Calculated properties

compound & space group & method & result \\
\hline
Rh₂NiCr & Pmmm, No. 47 & DFT (r2SCAN) & average QTAIM atomic volume of Cr 9.8 Å^3; average QTAIM atomic volume of Ni 10.8 Å^3; average QTAIM atomic volume of Rh 15.3 Å^3 \\
Ca₂MnV₂O₈·2H₂O & P-1, No. 2 & r²SCAN+U & average QTAIM atomic volume of Ca 11.9 Å^3; average QTAIM atomic volume of Mn 9.9 Å^3; average QTAIM atomic volume of V 7.4 Å^3; average QTAIM atomic volume of O 15.2 Å^3; average QTAIM atomic volume of H 1.6 Å^3 \\
PdCa₂Ge & P2₁/m, No. 11 & DFT (r2SCAN) & average QTAIM atomic volume of Ca 15.6 Å^3; average QTAIM atomic volume of Pd 33.1 Å^3; average QTAIM atomic volume of Ge 35.3 Å^3 \\
BiNaRbF₆ & P-31c, No. 163 & DFT (r2SCAN) & average QTAIM atomic volume of Rb 28.0 Å^3; average QTAIM atomic volume of Na 8.3 Å^3; average QTAIM atomic volume of Bi 15.0 Å^3; average QTAIM atomic volume of F 18.8 Å^3 \\
Sn₂AlBa₈ & C2/m, No. 12 & DFT (r2SCAN) & average QTAIM atomic volume of Ba 39.5 Å^3; average QTAIM atomic volume of Al 67.2 Å^3; average QTAIM atomic volume of Sn 64.2 Å^3 \\
Sn₂Ga₂Ca₂O₉ & Pbcn, No. 60 & DFT (r2SCAN) & average QTAIM atomic volume of Ca 11.7 Å^3; average QTAIM atomic volume of Ga 8.6 Å^3; average QTAIM atomic volume of Sn 10.3 Å^3; average QTAIM atomic volume of O 14.3 Å^3 \\
PdCs₂Cl₂F₂ & Cmmm, No. 65 & r²SCAN+rVV10 & average QTAIM atomic volume of Cs 34.9 Å^3; average QTAIM atomic volume of Pd 21.2 Å^3; average QTAIM atomic volume of Cl 32.1 Å^3; average QTAIM atomic volume of F 15.2 Å^3 \\
ZnCuZr & P-6m2, No. 187 & DFT (r2SCAN) & average QTAIM atomic volume of Zr 15.0 Å^3; average QTAIM atomic volume of Cu 16.3 Å^3; average QTAIM atomic volume of Zn 16.3 Å^3 \\
Ni₂Se₂O₇ & Cm, No. 8 & r²SCAN+U+rVV10 & average QTAIM atomic volume of Ni 9.2 Å^3; average QTAIM atomic volume of Se 13.4 Å^3; average QTAIM atomic volume of O 16.3 Å^3 \\
RbCuGaF6 & C2 & r²SCAN+U & average QTAIM atomic volume of Rb 26.8 Å^3; average QTAIM atomic volume of Cu 9.2 Å^3; average QTAIM atomic volume of Ga 6.6 Å^3; average QTAIM atomic volume of F 15.4 Å^3 \\
YbLiRb₂F₆ & Fm-3m, No. 225 & DFT (r2SCAN) & average QTAIM atomic volume of Rb 23.2 Å^3; average QTAIM atomic volume of Li 3.2 Å^3; average QTAIM atomic volume of Yb 11.8 Å^3; average QTAIM atomic volume of F 15.1 Å^3 \\
BaPt5Si12 & C2/m & DFT (r2SCAN) & average QTAIM atomic volume of Ba 23.1 Å^3; average QTAIM atomic volume of Pt 23.5 Å^3; average QTAIM atomic volume of Si 13.8 Å^3 \\
Ga₄Ir₃CoCa₂ & P-4m2, No. 115 & DFT (r2SCAN) & average QTAIM atomic volume of Ca 13.3 Å^3; average QTAIM atomic volume of Co 15.4 Å^3; average QTAIM atomic volume of Ir 26.2 Å^3; average QTAIM atomic volume of Ga 14.7 Å^3 \\
AgCs₂Br₃ & Pnma, No. 62 & r²SCAN+rVV10 & average QTAIM atomic volume of Cs 38.3 Å^3; average QTAIM atomic volume of Ag 24.1 Å^3; average QTAIM atomic volume of Br 40.9 Å^3 \\
VSrTlS₄ & P2₁/m, No. 11 & r²SCAN+rVV10 & average QTAIM atomic volume of Tl 30.1 Å^3; average QTAIM atomic volume of Sr 18.8 Å^3; average QTAIM atomic volume of V 9.4 Å^3; average QTAIM atomic volume of S 30.8 Å^3 \\
In₂RhMg₃ & Cmmm, No. 65 & DFT (r2SCAN) & average QTAIM atomic volume of Mg 6.7 Å^3; average QTAIM atomic volume of Rh 33.5 Å^3; average QTAIM atomic volume of In 32.0 Å^3 \\
CaLa2Pd3 & P4/mmm & DFT (r2SCAN) & average QTAIM atomic volume of Ca 14.4 Å^3; average QTAIM atomic volume of La 21.8 Å^3; average QTAIM atomic volume of Pd 28.3 Å^3 \\
AlAg₁₂Mg₃ & P4/mmm, No. 123 & DFT (r2SCAN) & average QTAIM atomic volume of Mg 6.2 Å^3; average QTAIM atomic volume of Ag 20.5 Å^3; average QTAIM atomic volume of Al 12.2 Å^3 \\
InPdCu₂ & F-43m, No. 216 & DFT (r2SCAN) & average QTAIM atomic volume of Cu 12.8 Å^3; average QTAIM atomic volume of Pd 17.4 Å^3; average QTAIM atomic volume of In 15.5 Å^3 \\
NiCu3Ga2 & C2/m & DFT (r2SCAN) & average QTAIM atomic volume of Ni 12.5 Å^3; average QTAIM atomic volume of Cu 11.9 Å^3; average QTAIM atomic volume of Ga 12.8 Å^3 \\
PaIn₂Br₆ & P2₁/c, No. 14 & r²SCAN+rVV10 & average QTAIM atomic volume of In 30.7 Å^3; average QTAIM atomic volume of Pa 20.4 Å^3; average QTAIM atomic volume of Br 38.2 Å^3 \\
Mg6PdCu & I4/mmm & DFT (r2SCAN) & average QTAIM atomic volume of Mg 13.4 Å^3; average QTAIM atomic volume of Pd 40.2 Å^3; average QTAIM atomic volume of Cu 29.6 Å^3 \\
RhNi₆Fe₂ & C2/m, No. 12 & DFT (r2SCAN) & average QTAIM atomic volume of Fe 10.1 Å^3; average QTAIM atomic volume of Ni 11.0 Å^3; average QTAIM atomic volume of Rh 14.8 Å^3 \\
potassium dithiomolybdate (K₂MoO₂S₂) & C2/c, No. 15 & r²SCAN+rVV10 & average QTAIM atomic volume of K 20.5 Å^3; average QTAIM atomic volume of Mo 12.5 Å^3; average QTAIM atomic volume of O 17.7 Å^3; average QTAIM atomic volume of S 34.1 Å^3 \\
KIn2F7 & Immm & DFT (r2SCAN) & average QTAIM atomic volume of K 20.3 Å^3; average QTAIM atomic volume of In 10.7 Å^3; average QTAIM atomic volume of F 14.9 Å^3 \\
IrMg₈ & I4/mmm, No. 139 & DFT (r2SCAN) & average QTAIM atomic volume of Mg 13.0 Å^3; average QTAIM atomic volume of Ir 66.4 Å^3 \\
Cs2NpBr4F2 & C2/m & r²SCAN+U & average QTAIM atomic volume of Cs 39.8 Å^3; average QTAIM atomic volume of Np 18.7 Å^3; average QTAIM atomic volume of Br 41.7 Å^3; average QTAIM atomic volume of F 19.8 Å^3 \\
Al₂GaPdLa & Imm2, No. 44 & DFT (r2SCAN) & average QTAIM atomic volume of La 22.7 Å^3; average QTAIM atomic volume of Pd 27.9 Å^3; average QTAIM atomic volume of Ga 20.4 Å^3; average QTAIM atomic volume of Al 15.2 Å^3 \\
BaMg2IrAl & P4/mmm & DFT (r2SCAN) & average QTAIM atomic volume of Ba 30.8 Å^3; average QTAIM atomic volume of Mg 9.8 Å^3; average QTAIM atomic volume of Ir 60.3 Å^3; average QTAIM atomic volume of Al 15.6 Å^3 \\
W₅P₄ & I4/m, No. 87 & DFT (r2SCAN) & average QTAIM atomic volume of W 14.2 Å^3; average QTAIM atomic volume of P 17.6 Å^3 \\
Pd₃MnV & C2/c, No. 15 & DFT (r2SCAN) & average QTAIM atomic volume of V 10.8 Å^3; average QTAIM atomic volume of Mn 11.4 Å^3; average QTAIM atomic volume of Pd 17.0 Å^3 \\
TiSc₂Rb₂S₆ & C2/m, No. 12 & r²SCAN+rVV10 & average QTAIM atomic volume of Rb 27.0 Å^3; average QTAIM atomic volume of Sc 10.0 Å^3; average QTAIM atomic volume of Ti 9.0 Å^3; average QTAIM atomic volume of S 30.0 Å^3 \\